Computed values

hydroxylated α-cristobalite SiO2(101) (single silanols, 4.9 OH/nm²), reaction O-AlMe2* + OH → O-AlMe(OH)* + Me (ligand's substitution by a radical; following O-H* + AlMe3 → O-AlMe2* + CH4; the grafted Al is bonded to one O and one OH of the surface), cell area 1.63 nm² by transition-state theory on rev-vdW-DF2//r2SCAN+rVV10 (remark: not checked against measurements; an electron probably moves on adsorption; the surface has already gained unpaired spins) -> log_10 k(100 °C) for barrier crossing by the adsorbed reactant (k in s⁻¹) 11.7, log_10 k(200 °C) for barrier crossing by the adsorbed reactant (k in s⁻¹) 12.1
W(110) + 3.5 F nm⁻² (terrace), etch step *WO + *F → WOF(g) (the W is an adatom, and takes F from the terrace), 1.13 nm² supercell by transition-state theory on r2SCAN+rVV10 (remark: not checked against measurements; a higher saddle may lie on the way; the products lie above the transition state; the saddle may be that of another motion) -> log10 of the rate coefficient for barrier crossing in s⁻¹ at 25 °C 5.1, log10 of the rate coefficient for barrier crossing in s⁻¹ at 250 °C 8.5, log10 of the rate coefficient for barrier crossing in s⁻¹ at 600 °C 10.2
silicon (111) surface with one Si–H bond per top-layer atom, reaction Si-H* + AlCl3 → Si-AlCl2* + HCl (ligand exchange on a hydrogen-ended surface), cell area 1.15 nm² by transition-state theory on HSE06-D3(BJ)//r2SCAN+rVV10 with a CCSD(T) cluster correction (remark: not checked against measurements) -> log_10 k(300 °C) for barrier crossing by the adsorbed reactant (k in s⁻¹) -2.5, log_10 k(400 °C) for barrier crossing by the adsorbed reactant (k in s⁻¹) -0.2
clean Si(001)-2×1, with its top three layers of Ge, reaction Ge2H6(g) → GeH3* + GeH3* (dissociative adsorption; the two halves go to facing atoms of two dimer rows) at whichever two nearby dimer atoms give the lowest path (bare Ge and bare Ge), 2.36 nm² cell by transition-state theory on HSE06-D3(BJ)//r2SCAN+rVV10 (remark: r2SCAN+rVV10 missed its lab check on barriers) -> base-10 logarithm of the rate constant (s⁻¹) at 800 °C, with the adsorbed state as the initial state 9.0, base-10 logarithm of the rate constant (s⁻¹) at 1000 °C, with the adsorbed state as the initial state 9.5
hydroxyl-covered α-Al2O3(0001) surface bearing 15.3 bridging OH groups nm⁻², reaction O-H* + (O)2MoF4* → (O)3MoF3* + HF (later ligand exchange; following O-H* + MoF6 → O-MoF5* + HF and then O-H* + O-MoF5* → (O)2MoF4* + HF; the grafted Mo is bonded to two O and one OH of the surface), 1.37 nm² supercell by transition-state theory on HSE06-D3(BJ)//r2SCAN+rVV10 (remark: r2SCAN+rVV10 missed its lab check on barriers; the products lie above the transition state) -> log10 of the rate coefficient for crossing the barrier, in s⁻¹, at 100 °C 3.8, log10 of the rate coefficient for crossing the barrier, in s⁻¹, at 200 °C 5.7, log10 of the rate coefficient for crossing the barrier, in s⁻¹, at 300 °C 7.0, log10 of the rate coefficient for crossing the barrier, in s⁻¹, at 400 °C 7.9
clean Si(001)-(2×1) with a single substitutional C in the top layer, at the nearest equivalent site not directly bonded to the reaction site, reaction PH3(g) → PH2* + H* (dissociative adsorption) at the two atoms of one dimer (bare Si and bare Si), 2.36 nm² supercell by transition-state theory on RPBE//r2SCAN+rVV10 (remark: r2SCAN+rVV10 missed its lab check on barriers) -> base-10 logarithm of the rate constant (s⁻¹) at 1000 °C, with the adsorbed state as the initial state 10.3
bare monoclinic HfO2(-111), reaction MoF6 → MoF5* + F* (dissociative adsorption), 1.31 nm² cell by transition-state theory on ωB97M-V//r2SCAN+rVV10 (remark: r2SCAN+rVV10 missed its lab check on barriers; a higher saddle may lie on the way; a lower path may exist; the saddle covers only a later part of the step) -> log k (base 10, s⁻¹) relative to the beginning of the reaction pathway, T = 100 °C 2.4, log k (base 10, s⁻¹) relative to the beginning of the reaction pathway, T = 200 °C 4.4, log k (base 10, s⁻¹) relative to the beginning of the reaction pathway, T = 300 °C 5.7, log k (base 10, s⁻¹) relative to the beginning of the reaction pathway, T = 400 °C 6.6
β-Si3N4(0001) with 6.0 surface NH2 and 6.0 surface NH species per square nanometre, reaction N-H* + Si2Cl6 → N-Si(SiCl3)Cl2* + HCl (first ligand exchange; SiCl3 = trichlorosilyl), 1.50 nm² supercell by transition-state theory on ωB97M-V//r2SCAN+rVV10 (remark: r2SCAN+rVV10 missed its lab check on barriers) -> base-10 logarithm of the rate constant (s⁻¹) at 300 °C, with the adsorbed state as the initial state 8.3, base-10 logarithm of the rate constant (s⁻¹) at 400 °C, with the adsorbed state as the initial state 9.0
otherwise H-terminated Si0.75Ge0.25(001)-(2×1), coherently strained to Si (−1.0% strain), reaction SiHCl3(g) → SiHCl2* + Cl* (dissociative adsorption) at the two atoms of one dimer (bare Si and bare Si), 2.36 nm² supercell by transition-state theory on HSE06-D3(BJ)//r2SCAN+rVV10 (remark: r2SCAN+rVV10 missed its lab check on barriers; one random arrangement of the alloy) -> base-10 logarithm of the rate constant (s⁻¹) at 800 °C, with the adsorbed state as the initial state 11.1, base-10 logarithm of the rate constant (s⁻¹) at 1000 °C, with the adsorbed state as the initial state 11.2
hexacoordinate site on the (01-12) face of GaF3, ligand transfer F* + AlCl(CH3)2 → Cl* + AlF(CH3)2, which hands Cl to a top Ga atom (originally bonded to 6 F), 2.01 nm² supercell by transition-state theory on ωB97M-V//r2SCAN+rVV10 (remark: r2SCAN+rVV10 missed its lab check on barriers; a higher saddle may lie on the way; a lower path may exist; the products lie above the transition state) -> log10(k [s⁻¹]) from the initial minimum at 150 °C 0.9, log10(k [s⁻¹]) from the initial minimum at 250 °C 3.1, log10(k [s⁻¹]) from the initial minimum at 350 °C 4.6
(100) germanium with a 2×1 dimer reconstruction and every dimer atom singly H-terminated, etch step (*Ge)GeF3 + HF(g) + H2O(g) → *GeH + GeF4(g) + H2O(g) (HF breaking the last Ge-Ge back bond, with H2O as the proton's relay; once the site has reacted with 2 HF), cell area 1.28 nm² by transition-state theory on rev-vdW-DF2//r2SCAN+rVV10 (remark: r2SCAN+rVV10 missed its lab check on barriers) -> log10 of the forward rate constant (s⁻¹) at 25 °C, starting from the adsorbed reactant -23.5, log10 of the forward rate constant (s⁻¹) at 250 °C, starting from the adsorbed reactant -8.9, log10 of the forward rate constant (s⁻¹) at 600 °C, starting from the adsorbed reactant -1.1